DFT results

Crystal, Symmetry, Case, Functional, Remark, Result
In3PAs2, "P3m1, no. 156", -, DFT (LDA), "doubtful: the k-mesh, or the interpolation on it, may be too coarse", "Voigt–Reuss–Hill shear modulus 25.50 GPa; E_VRH 67.40 GPa; elastic stiffness coefficient c11 100.7 GPa; elastic stiffness coefficient c12 50.76 GPa; VRH Poisson's ratio 0.321; theoretical Vickers hardness (Hv, empirical model) 3.851 GPa"
Ti3InN4, "Pm-3m, no. 221", -, PET-MAD-S 1.6 (machine-learned potential), -, Voigt–Reuss–Hill shear modulus 142.2 GPa; E_VRH 360.4 GPa; elastic stiffness coefficient c11 455.6 GPa; elastic stiffness coefficient c12 159.1 GPa; elastic stiffness coefficient c44 138.4 GPa
Li2InCd, Fm-3m, at 2 GPa, PET-OMat-S (machine-learned potential), -, Voigt–Reuss–Hill shear modulus 22.45 GPa; E_VRH 56.51 GPa; elastic stiffness coefficient c11 49.36 GPa; elastic stiffness coefficient c12 33.83 GPa; elastic stiffness coefficient c44 44.07 GPa; VRH Poisson's ratio 0.259
EuPdCdZn, "F-43m, no. 216", -, MACE-MPA-0 (machine-learned potential), -, Voigt–Reuss–Hill shear modulus 2.90 GPa; E_VRH 8.53 GPa; elastic stiffness coefficient c11 61.48 GPa; elastic stiffness coefficient c12 46.60 GPa; elastic stiffness coefficient c44 1.35 GPa; VRH Poisson's ratio 0.472
RhAuBi4, "I422, no. 97", -, MACE-MPA-0 (machine-learned potential), -, Voigt–Reuss–Hill shear modulus 10.06 GPa; E_VRH 28.82 GPa; elastic stiffness coefficient c11 95.13 GPa; elastic stiffness coefficient c12 59.24 GPa; elastic stiffness coefficient c13 61.65 GPa; elastic stiffness coefficient c33 84.85 GPa
CdZnS2, "P3m1, no. 156", -, vdW-DF-cx, -, Voigt–Reuss–Hill shear modulus 21.80 GPa; E_VRH 59.08 GPa; elastic stiffness coefficient c11 93.33 GPa; elastic stiffness coefficient c12 55.15 GPa; elastic stiffness coefficient c13 48.57 GPa
CsCl-type ErZn, -, -, PET-OMat-S (machine-learned potential), not the ground state, Voigt–Reuss–Hill shear modulus 32.77 GPa; E_VRH 83.13 GPa; elastic stiffness coefficient c11 91.31 GPa; elastic stiffness coefficient c12 44.05 GPa; elastic stiffness coefficient c44 40.80 GPa; VRH Poisson's ratio 0.268
MgCr2Te4, "Fd-3m, no. 227", external pressure of 5 GPa, CHGNet 0.3.0 (machine-learned potential), -, Voigt–Reuss–Hill shear modulus 2.96 GPa; E_VRH 8.81 GPa; elastic stiffness coefficient c11 113.9 GPa; elastic stiffness coefficient c12 112.6 GPa; elastic stiffness coefficient c44 7.08 GPa; VRH Poisson's ratio 0.487
germanane (GeH), "P-3m1, no. 164", in the unit cell of SiH, r²SCAN+rVV10, -, Voigt–Reuss–Hill shear modulus 21.98 GPa; E_VRH 53.93 GPa; elastic stiffness coefficient c11 134.9 GPa; elastic stiffness coefficient c12 43.18 GPa; elastic stiffness coefficient c13 11.90 GPa; elastic stiffness coefficient c33 19.41 GPa
In2Ga3AlP6, "Cm, no. 8", -, GFN1-xTB (tight binding), -, "Voigt–Reuss–Hill shear modulus 35.11 GPa; E_VRH 90.56 GPa; VRH Poisson's ratio 0.290; theoretical Vickers hardness (Hv, empirical model) 5.302 GPa; polycrystalline longitudinal elastic wave velocity vl 5.527 km s⁻¹; transverse wave speed cT in a polycrystalline solid 3.007 km s⁻¹"
CdI2-type ZrSe2, -, -, DFT (LDA), -, Voigt–Reuss–Hill shear modulus 27.24 GPa; E_VRH 66.47 GPa; elastic stiffness coefficient c11 119.2 GPa; elastic stiffness coefficient c12 23.30 GPa; elastic stiffness coefficient c13 11.00 GPa; elastic stiffness coefficient c33 55.28 GPa
zinc blende SiGe, "F-43m, no. 216", -, PET-MAD-S 1.6 (machine-learned potential), -, Voigt–Reuss–Hill shear modulus 47.42 GPa; E_VRH 118.3 GPa; energy difference ΔE with respect to the P3m1 phase -6.31 meV atom⁻¹
PbMg4S5, "I4/mmm, no. 139", -, PET-MAD-S 1.6 (machine-learned potential), -, Voigt–Reuss–Hill shear modulus 43.67 GPa; E_VRH 109.0 GPa; elastic stiffness coefficient c11 124.9 GPa; elastic stiffness coefficient c12 49.10 GPa; elastic stiffness coefficient c13 39.59 GPa; elastic stiffness coefficient c33 141.5 GPa
CsNbSe3, Pm-3m, -, SevenNet-0 (machine-learned potential), -, Voigt–Reuss–Hill shear modulus 22.12 GPa; E_VRH 58.77 GPa; elastic stiffness coefficient c11 97.98 GPa; elastic stiffness coefficient c12 36.59 GPa; elastic stiffness coefficient c44 17.73 GPa; VRH Poisson's ratio 0.328
Al3SbAs2, P3m1, -, PET-OMAD-S (machine-learned potential), -, Voigt–Reuss–Hill shear modulus 32.63 GPa; E_VRH 82.97 GPa; elastic stiffness coefficient c11 107.5 GPa; elastic stiffness coefficient c12 38.29 GPa; elastic stiffness coefficient c13 32.97 GPa; elastic stiffness coefficient c33 121.4 GPa
SrSi2, "P4_132, no. 213", -, DFT-PBE, -, Voigt–Reuss–Hill shear modulus 31.43 GPa; E_VRH 80.30 GPa; energy difference ΔE with respect to the P4332 phase 0.00 meV atom⁻¹; VRH Poisson's ratio 0.277; polycrystalline longitudinal elastic wave velocity vl 5.476 km s⁻¹; transverse wave speed cT in a polycrystalline solid 3.039 km s⁻¹